DFT results

PtCo₂Ir (R3̄m, #166) by SOGGA → net magnetic moment μ 1.0 μB/atom